DFT results

4H-SiC [P6₃mc, #186], Pt in an interstitial position, total spin moment of 1 μB in the -1 charge state and 0 μB in the -2 charge state by r²SCAN (remark: such values missed their lab check) -> reorganization energy in charge state -1, from the optimized geometry of charge state -2 0.50 eV, Huang–Rhys factor in charge state -1, starting from the geometry of charge state -2 11, ħΩ (charge -1, -1/-2 configuration coordinate) 40 meV, reorganization energy in charge state -2, from the optimized geometry of charge state -1 0.44 eV, Huang–Rhys factor in charge state -2, starting from the geometry of charge state -1 9.2, ħΩ (charge -2, -1/-2 configuration coordinate) 41 meV
first-order saddle point along the gas-phase oxidative-addition pathway from Co(CO)₃ + N₂H₄ to Co(NH₂)₂(CO)₃, doublet PES by ωB97X-D3(BJ) -> breaking N–N bond length 1.85 angstrom, breaking-bond N-N bond order (Mayer) 0.64, incipient Co–N bond distance 1.97 angstrom